Calculated properties

Q: What does DFT (PBE) give for MnPd2N [I4/mmm]?
A: The maximum local magnetic moment is 2.64 μ_B, the net magnetization is 0.73 T, the magnitude of the spin polarisation of the Fermi-level density of states is 26 % and the FM stabilisation energy against the most favourable competing order is 35 meV per magnetic atom.

Task: estimate the r2SCAN+rVV10 result for cubic Ge2 H2 O3 [Fd-3m].
Answer: formation energy -1.1 eV atom⁻¹

Q: What does PET-MAD, by classical dynamics at 300 K give for monoclinic vanadium(V) oxide [C2] (temperature: 800)?
A: The linear thermal expansivity at room temperature by molecular dynamics using a universal machine-learned force field is 9.9 10⁻⁶/K.

Task: estimate the DFT (PBE) result for hexagonal Cr1 F1 Na2 O2 [P6_3mc].
Answer: formation energy -2.1 eV atom⁻¹

Q: What does DFT (r2SCAN) give for tetragonal Be5 Co3 Ni2 [P4/mmm]?
A: The maximum local magnetic moment is 0.22 μ_B, the net magnetization is 0.03 T, the magnitude of the spin polarisation of the Fermi-level density of states is 19 % and the FM stabilisation energy against the most favourable competing order is 1 meV per magnetic atom.

Task: estimate the DFT (r2SCAN) result for tetragonal Ir2 Ru1 Si1 [I4/mcm].
Answer: shear modulus 110 GPa and E 295 GPa

Task: estimate the r2SCAN+rVV10 result for cubic Ni1 S1 Se1 [P2_13].
Answer: calculated density 5.67 g/cc and cohesive energy 3.95 eV atom⁻¹

Task: estimate the DFT (r2SCAN) result for hexagonal As1 Au1 Sr1 [P6_3/mmc].
Answer: calculated density 8.03 g/cc, cohesive energy 3.76 eV atom⁻¹ and N(EF) 0.033 per eV per atom